First-principles data

formula & method & remark & dielectric constant κ (static) \\
\hline
glassy 32.3Al2O3–46.2HfO2–21.5Lu2O3 (mol%) & r2SCAN & a learned potential made the glass & 13.2 \\